DFT results

Compound	Space group	Case	Method	Remark	Typical Ar–Ar nearest-neighbor distance [Å]	Typical separation of Ar from its nearest Ru neighbour [Å]	Typical separation of Ar from its nearest Al neighbour [Å]	Typical Ru–Ru nearest-neighbor distance [Å]	Typical separation of Ru from its nearest Al neighbour [Å]	Typical Al–Al nearest-neighbor distance [Å]
intermetallic RuAl	Pm3̄m	argon atoms randomly occupying ruthenium lattice sites, 6.1 defects per 100 lattice sites, i.e. 12% of the Ru sublattice	PBEsol	many defects may have changed form on relaxing	3.24	2.71	2.63	2.95	2.49	2.83